Q: What does optB88-vdW//rev-vdW-DF2 give for SiClCH₃(ads) → SiCH₃(ads) + Cl(ads) on Si-terminated tetragonal MoSi₂(112) (remark: the same calculation in rev-vdW-DF2 missed its lab check)?
A: The E_a from the adsorbed reactant is 0.33 eV.

Task: estimate the r²SCAN+rVV10//rev-vdW-DF2 result for the decomposition of chemisorbed or physisorbed Al(CH₃)Cl to surface-bound Al(CH₃) and Cl on Al/Co-terminated CoAl(110) (remark: the same calculation in rev-vdW-DF2 missed its lab check; the slab's lower magnetic state isn't used).
Answer: E_a from the adsorbed reactant 0.10 eV

Task: estimate the optB88-vdW//rev-vdW-DF2 result for CH₃NC(CH₂)N* → CH₂NC(CH₂)N* + H* on the Si-terminated NiSi₂(111) surface (remark: the same calculation in rev-vdW-DF2 missed its lab check).
Answer: E_a from the adsorbed reactant 1.23 eV

Q: What does rev-vdW-DF2 give for the reaction SiH3F* → SiH3* + F* on Si-terminated TaSi2(10-12) (remark: this method missed its lab check)?
A: The E_a from the adsorbed reactant is 0.49 eV and the TS energy vs. gas-phase reactant is -0.49 eV.

Q: What does rev-vdW-DF2 give for the decomposition of chemisorbed or physisorbed Al(C₂H₅)Cl₂ to surface-bound Al(C₂H₅)Cl and Cl on Al/Ni-terminated NiAl(110) (remark: this method missed its lab check; the saddle has no imaginary mode on a rigid slab)?
A: The E_a from the adsorbed reactant is 0.37 eV and the TS energy vs. gas-phase reactant is -1.27 eV.

Q: What does r²SCAN+rVV10//rev-vdW-DF2 give for CCHCHCHCO(ads) → CCHCHCHC(ads) + O(ads) on the Ni(111) surface (remark: the same calculation in rev-vdW-DF2 missed its lab check)?
A: The E_a from the adsorbed reactant is 0.80 eV.

Task: estimate the rev-vdW-DF2 result for the reaction BN* → B* + N* on Ni/Si-terminated NiSi(111) (remark: this method missed its lab check; the barrier may be far too high, as the path may not begin at the reactant's lowest pose).
Answer: E_a from the adsorbed reactant 1.57 eV

Task: estimate the r²SCAN+rVV10//rev-vdW-DF2 result for the reaction CH3C(CH2)2NH2* → CH3C(CH)(CH2)NH2* + H* on Mo/N-terminated β-Mo2N(001) (remark: the same calculation in rev-vdW-DF2 missed its lab check).
Answer: E_a from the adsorbed reactant 0.67 eV

Q: What does r²SCAN+rVV10//rev-vdW-DF2 give for SiH₂I(ads) → SiH₂(ads) + I(ads) on the Mo(110) surface (remark: the same calculation in rev-vdW-DF2 missed its lab check; the saddle is mainly another motion than the bond's breaking)?
A: The E_a from the adsorbed reactant is 0.32 eV.

Q: What does optB88-vdW//rev-vdW-DF2 give for the CF₃C(O)CCO* fragmentation step giving CC(CF₃)O* + CO* on an Ir(211) slab (remark: the same calculation in rev-vdW-DF2 missed its lab check)?
A: The E_a from the adsorbed reactant is 0.64 eV.

Task: estimate the rev-vdW-DF2 result for the reaction cyclo[C(C(C)(CH2))CHCC(C)CHCH]* → CH2C(C)C(CHC)CHCHCC* on Ru(10-11) (remark: this method missed its lab check).
Answer: E_a from the adsorbed reactant 0.48 eV

Q: What does optB88-vdW//rev-vdW-DF2 give for the reaction Al(CH3)* → Al* + CH3* on Al/Sc-terminated Al3Sc(111) precovered with 9.5 C per nm² (1.16 nm² cell) (remark: the same calculation in rev-vdW-DF2 missed its lab check on clean surfaces' barriers; the surface itself rearranges; the layer rearranges into a higher form than its reference, and a lower one may exist; the layer has a lower arrangement that the search missed; the barrier may be far too high, as the path may not begin at the reactant's lowest pose; may include a further rebuilding of the surface; the top lies below the separated reactants or products)?
A: The E_a from the adsorbed reactant is 0.88 eV.

Task: estimate the r²SCAN+rVV10//rev-vdW-DF2 result for the reaction Al(N(CH3)2)(CH3)2* → Al(CH3)2* + N(CH3)2* on Al-terminated γ-TiAl(110) (remark: the same calculation in rev-vdW-DF2 missed its lab check; the slab's lower magnetic state isn't used; further bonds break past the saddle).
Answer: E_a from the adsorbed reactant 0.79 eV and TS energy vs. gas-phase reactant -1.20 eV

Task: estimate the r²SCAN+rVV10//rev-vdW-DF2 result for C₂H₂(ads) → 2 CH(ads) on Rh(111) (remark: the same calculation in rev-vdW-DF2 missed its lab check; the slab's lower magnetic state isn't used).
Answer: E_a from the adsorbed reactant 0.65 eV and TS energy vs. gas-phase reactant -2.50 eV

Q: What does optB88-vdW//rev-vdW-DF2 give for CH₃OH(ads) → CH₃O(ads) + H(ads) on the W(110) surface (remark: the same calculation in rev-vdW-DF2 missed its lab check)?
A: The E_a from the adsorbed reactant is 0.37 eV and the TS energy vs. gas-phase reactant is -0.56 eV.

Q: What does RPBE//rev-vdW-DF2 give for the reaction SiH2* → SiH* + H* on Si-terminated ZrSi2(021) (axes c < a < b)?
A: The E_a from the adsorbed reactant is 0.26 eV.

Q: What does rev-vdW-DF2 give for the reaction Al(EtCp)Cl* → Al(EtCp)* + Cl* on Al-terminated RuAl(100) (remark: this method missed its lab check; the top lies below the separated reactants or products)?
A: The E_a from the adsorbed reactant is 0.32 eV.

Q: What does rev-vdW-DF2 give for the dissociation of adsorbed SiH₃OH into adsorbed SiH₃ and adsorbed OH on the Ru/Si-terminated (110) surface of CsCl-type RuSi (remark: this method missed its lab check; it probably has a faster way to split)?
A: The E_a from the adsorbed reactant is 0.93 eV and the TS energy vs. gas-phase reactant is -0.83 eV.

Task: estimate the rev-vdW-DF2 result for the reaction Al(N(CH3)2)(Cp)* → Al(Cp)* + N(CH3)2* on Al/Ir-terminated IrAl(110) (remark: this method missed its lab check; the barrier may be far too high, as the path may not begin at the reactant's lowest pose).
Answer: E_a from the adsorbed reactant 1.18 eV

Task: estimate the r²SCAN+rVV10//rev-vdW-DF2 result for the reaction Co(tmeda)Cl2* → CoCl2* + tmeda* on Co(0001) (tmeda: tetramethylethylenediamine) (remark: the same calculation in rev-vdW-DF2 missed its lab check; a bond is so stretched that an adsorbate may be little more than its pieces; a lower path, on which other bonds change too, may exist; the barrier may be far too high, as the path may not begin at the reactant's lowest pose; it probably has a faster way to split; only an estimate, as no saddle converged).
Answer: E_a from the adsorbed reactant 1.97 eV

Q: What does rev-vdW-DF2 give for the reaction Al(dmap)I2* → Al(dmap)I* + I* on Al-terminated θ-CuAl2(001) (dmap: 1-dimethylamino-2-propoxide) (remark: this method missed its lab check)?
A: The E_a from the adsorbed reactant is 0.05 eV and the TS energy vs. gas-phase reactant is -2.10 eV.

Task: estimate the r²SCAN+rVV10//rev-vdW-DF2 result for the CHNH₂* fragmentation step giving NH₂* + CH* on a HfN(100) slab with an Hf/N mixed termination (remark: the same calculation in rev-vdW-DF2 missed its lab check; the program warned about an electronic state).
Answer: E_a from the adsorbed reactant 1.02 eV

Q: What does r²SCAN+rVV10//rev-vdW-DF2 give for the Ti(CH₃)(NH₃)Cl₃* fragmentation step giving Ti(CH₃)Cl₃* + NH₃* on a TiN(100) slab with an N/Ti mixed termination (remark: the same calculation in rev-vdW-DF2 missed its lab check; only an estimate, as no saddle converged)?
A: The E_a from the adsorbed reactant is 0.83 eV.

Q: What does optB88-vdW//rev-vdW-DF2 give for the surface reaction CH₃NH* → CH₃N* + H* on the Ni-terminated δ-Ni₂Si(100) surface (axes b < a < c) (remark: the same calculation in rev-vdW-DF2 missed its lab check)?
A: The E_a from the adsorbed reactant is 1.48 eV.

Task: estimate the rev-vdW-DF2 result for AlH₂* → AlH* + H* on the Al-terminated Al₃Ta(110) surface (remark: this method missed its lab check; the saddle has no imaginary mode on a rigid slab; the top lies below the separated reactants or products).
Answer: E_a from the adsorbed reactant 0.44 eV

Q: What does optB88-vdW//rev-vdW-DF2 give for cyclo[CH(SiH₃)CHCHCHCH]* → cyclo[CH(SiH₂)CHCHCHCH]* + H* on Si-terminated PtSi(011) (b < a < c) (remark: the same calculation in rev-vdW-DF2 missed its lab check; DFT didn't follow the whole path)?
A: The E_a from the adsorbed reactant is 0.55 eV and the TS energy vs. gas-phase reactant is -1.48 eV.

Q: What does RPBE//rev-vdW-DF2 give for the reaction C2H5* → CH3CH* + H* on Co/Si-terminated CoSi2(110)?
A: The E_a from the adsorbed reactant is 0.63 eV.

Task: estimate the rev-vdW-DF2 result for SiClF(ads) → SiF(ads) + Cl(ads) on Si-terminated tetragonal WSi₂(112) (remark: this method missed its lab check).
Answer: E_a from the adsorbed reactant 0.30 eV

Q: What does optB88-vdW//rev-vdW-DF2 give for the reaction H2* → 2 H* on Cu(111) (remark: the same calculation in rev-vdW-DF2 missed its lab check)?
A: The E_a from the adsorbed reactant is 0.67 eV and the TS energy vs. gas-phase reactant is 0.62 eV.

Q: What does r²SCAN+rVV10//rev-vdW-DF2 give for the reaction SiHF2* → SiHF* + F* on Si/Ti-terminated C54-TiSi2(131) (axes a < b < c) (remark: the same calculation in rev-vdW-DF2 missed its lab check)?
A: The E_a from the adsorbed reactant is 0.19 eV.

Q: What does rev-vdW-DF2 give for CCN* -> C2* + N* on IrSi(011) with Si termination, in the b < a < c setting (remark: this method missed its lab check; a much lower path may exist)?
A: The E_a from the adsorbed reactant is 2.81 eV.

Task: estimate the rev-vdW-DF2 result for the decomposition of adsorbed CH₃NCH₂ to adsorbed CH₃NCH and adsorbed H on silicon-terminated HfSi(210) (indexed with b < c < a) (remark: this method missed its lab check).
Answer: E_a from the adsorbed reactant 0.56 eV and TS energy vs. gas-phase reactant -1.13 eV